Computed values

NiC2N2SeS in Cm, -1.5% uniaxial strain along [010] / rVV10 (remark: without LO-TO splitting) / highest zone-center phonon: 2107 cm⁻¹
CuHf2ZrN in #123 / DFT (PBEsol) / volume: 16.4 Å³ per atom
C49-TiSi2, +4.5% uniaxial strain along [001], other dimensions held / r2SCAN meta-GGA / density of states within about 0.2 eV of the Fermi level: 0.268 states/eV per atom / energy relative to the unstrained cell: 27.17 meV/atom / uniaxial stress, positive in tension: 12.98 GPa
Ga3Al2P4Bi in #160 / DFT-LDA / density of states within about 0.2 eV of the Fermi level: 0.107 states/eV per atom
WNb3 in #223, +3.38% shear strain between [001] and [110] / DFT (PBEsol) / density of states within about 0.2 eV of the Fermi level: 1.195 states/eV per atom / energy relative to the unstrained cell: 0.242 meV/atom / shear stress: 0.309 GPa
Ta2NbGe2 in P4/mbm / PET-OMAD-S (machine-learned potential) / volume: 16.3 Å³ per atom
Pb4S3Se in #59, on the lattice of Hg4S3Se / DFT (PBEsol) / mean distance to the nearest neighbour: 2.888 Å / mean distance from the Pb site to its 4 nearest neighbours: 2.925 Å
Ga5AlSb4As2 in P3m1 / DFT (PBEsol) / lowest optical phonon at the zone centre (negative if imaginary): 29.43 cm⁻¹
BiLa2Sb in #123 / DFT (PBEsol) / bulk modulus: 55 GPa
Sr4As2ClBr in #10, +2% biaxial strain in the (100) plane / r2SCAN meta-GGA / lattice constant a: 7.616 Å / lattice constant b: 4.624 Å / lattice constant c: 8.010 Å / density: 3.870 g/cm³ / mean distance to the nearest neighbour: 3.147 Å / shortest distance from Cl to its first shell of neighbours: 3.334 Å
PbBaO3 in #148 / HSE06 hybrid DFT / calculated band gap: 2.72 eV
ZrPtPdMg in F-43m / HSE03 / lowest optical phonon at the zone centre (negative if imaginary): 77.52 cm⁻¹
Heusler HfPd2Sn in Fm-3m, +0.8% biaxial strain in the (001) plane / r2SCAN+D3(BJ)+SOC / density of states within about 0.2 eV of the Fermi level: 0.372 states/eV per atom / mean Fermi velocity: 5.517 10⁵ m/s / energy relative to the unstrained cell: -0.289 meV/atom / mean in-plane stress, positive in tension: -0.233 GPa
GaInSe2I2 in #8, -1.5% biaxial strain in the (010) plane / HSE06+D3(BJ) / lowest optical phonon at the zone centre (negative if imaginary): 32.06 cm⁻¹
Ti3GeN2 in #194 / PET-MAD-S 1.6 (machine-learned potential) / volume: 11.6 Å³ per atom
W6Ta in #166 / DFT (PBEsol) / formation energy: -0.06 eV per atom